{"compound": "L21 ZrPd2Al", "system": "under biaxial strain of +1% in the (001) plane", "experiment": "unstrained ZrPd2Al (Heusler, Fm-3m): band gap = 0 eV (a metal, no gap)", "method": "DFT-HSE06", "theoretical band gap [eV]": 0.0}
{"compound": "Fr2MoAgBr6", "space_group": "Fm-3m", "method": "DFT-r2SCAN", "directionally averaged hole effective mass (harmonic mean) [m_e]": 2.418, "largest on-site spin moment [μ_B]": 2.426}
{"compound": "ordered Lu2Se2.5S0.5", "space_group": "P-1", "method": "SCAN+rVV10", "remark": "doubtful: the cell isn't fully relaxed", "ΔHf [eV per atom]": -2.0}
{"compound": "CoNb", "space_group": "P4/mmm", "method": "PBEsol+DMFT", "largest long-lived d-shell local moment in the paramagnetic state [μ_B]": 0.257, "largest instantaneous d-shell magnetic moment [μ_B]": 1.741, "quasiparticle mass enhancement factor m*/mb": 1.367}
{"compound": "CoSi2", "space_group": "P4/mmm", "method": "SCAN", "density of electronic states g(E) within roughly 0.2 eV on either side of the Fermi level [states/eV per atom]": 0.397, "mean Fermi speed [10⁵ m/s]": 3.946, "spin polarisation of the electronic states near the Fermi level [%]": -60.55, "largest on-site spin moment [μ_B]": 0.509}
{"compound": "K2Mg2SbP", "space_group": "P4mm", "system": "SL with (m, n) = (1, 1)", "method": "PET-OMAD-S (machine-learned potential)", "volume per atom [A^3/atom]": 28}
{"compound": "BaMg6Al2", "space_group": "P4/mmm", "method": "DFT-PBEsol", "ΔHf [eV per atom]": -0.1}
{"compound": "NiSbAs", "space_group": "Pmn21", "method": "PET-OMat-S (machine-learned potential)", "volume per atom [A^3/atom]": 19}